Computed values

Q: What does DFT (r2SCAN) give for In5Ni3Zn2Li5O15 (space group Imm2)?
A: The mass per unit volume is 6.26 g cm⁻³, the energy relative to competing phases is 28 meV/atom and the cohesive energy (E_coh) is 4.37 eV atom⁻¹.